First-principles data

rock salt PbTe, under biaxial strain of +1% in the (001) plane by GW (G0W0@PBE) → theoretical lowest direct bandgap 1.090 eV [expt.: unstrained PbTe (rocksalt, Fm-3m): smallest direct gap 0.32 eV (300 K, direct)]